Crystal	Case	Theory	Remark	0 K thermochemical limit for the reaction [eV]
TiCl3⁻ + NH2 channel of dissociative attachment to TiCl3(NH2) in the gas phase	-	CCSD(T)//ωB97X-D3(BJ)	not checked against measurements; a large triples correction	1.59
gas-phase dissociative electron attachment e⁻ + Ta(NtBu)(NEt2)2 → Ta(NtBu)(NEt2) + NEt2⁻	-	r2SCAN-D4//ωB97X-D3(BJ)	not checked against measurements	3.32
gas-phase dissociative ionization e⁻ + ZnMe2(py) → ZnMe(py)⁺ + CH3 + 2 e⁻	py: pyridine	r2SCAN-D4//ωB97X-D3(BJ)	not checked against measurements	7.57
the gas-phase dissociative ionization e⁻ + AsHI → AsI⁺ + H + 2 e⁻	-	CCSD(T)//ωB97X-D3(BJ)	not checked against measurements	11.10